| compound | space group | case | theory | remark | result |
|---|---|---|---|---|---|
| monoclinic HfO2 | P21/c, monoclinic | phosphorus-on-oxygen substitution, 3-coordinate O site, mean O–Hf bond length 2.08 Å, spin-only moments 1 μB (charge +6) and 0 μB (charge +5), charge +5 in a higher-lying local minimum | r2SCAN | it has rearranged away from the named sites; one charge is never the lowest (negative U); an unsure charge correction | generalised configuration coordinate offset ΔQ between the +6 and +5 charge states 6.10 amu^½ Å; largest atomic displacement between the +6 and +5 charge states 0.64 Å |
| monoclinic InGaZnO4 | P2/m, monoclinic | zinc-on-indium antisite, cation-ordered structure, In site coordinated by 6 O, average distance 2.19 Å, total magnetic moment 1 μB for q = 0 and 0 μB for q = -1, metastable configuration for q = -1 | r2SCAN | - | generalised configuration coordinate offset ΔQ between the 0 and -1 charge states 0.92 amu^½ Å; largest atomic displacement between the 0 and -1 charge states 0.06 Å |
| beta-Si3N4 | P63/m, hexagonal | interstitial iridium atom, spin magnetic moments of 1 and 2 μB in charge states +2 and +1, respectively | DD-r2SCAN | - | generalised configuration coordinate offset ΔQ between the +2 and +1 charge states 1.86 amu^½ Å; largest atomic displacement between the +2 and +1 charge states 0.20 Å |
| alpha-quartz SiO2 | P3221 | vanadium (V, which isn't a vacancy) on Si's site, net spin 0 μB at charge +1 and 1 μB at charge 0 | HISS | - | generalised configuration coordinate offset ΔQ between the +1 and 0 charge states 1.86 amu^½ Å; largest atomic displacement between the +1 and 0 charge states 0.18 Å |
| GaN | - | complex formed by a gallium vacancy defect and an interstitial hydrogen atom, spin magnetic moments of 1 and 2 μB in charge states +1 and 0, respectively | DD-r2SCAN | the spin is unsure; may be a broken-symmetry spin state | generalised configuration coordinate offset ΔQ between the +1 and 0 charge states 1.96 amu^½ Å; largest atomic displacement between the +1 and 0 charge states 0.21 Å |
| zinc-blende SiGe | F-43m | interstitial vanadium (V, which isn't a vacancy), an ordered alloy, net spin 2 μB at charge +1 and 1 μB at charge 0, in a metastable form at charge +1 | DD-r2SCAN | the spin is unsure | generalised configuration coordinate offset ΔQ between the +1 and 0 charge states 1.62 amu^½ Å; largest atomic displacement between the +1 and 0 charge states 0.08 Å |
| 4H-SiC | P63mc, hexagonal | beryllium-on-carbon substitution, quasi-cubic C site, spin moment 0 μB in charge state +4 and 1 μB in charge state +3 | HISS | it has rearranged away from the named sites; an unsure charge correction | generalised configuration coordinate offset ΔQ between the +4 and +3 charge states 1.34 amu^½ Å; largest atomic displacement between the +4 and +3 charge states 0.17 Å |
| α-Al2O3 | R-3c, rhombohedral | chromium-on-aluminum substitution, spin magnetic moments of 3 and 4 μB in charge states 0 and -1, respectively | HSE06 | - | generalised configuration coordinate offset ΔQ between the 0 and -1 charge states 1.69 amu^½ Å; largest atomic displacement between the 0 and -1 charge states 0.19 Å |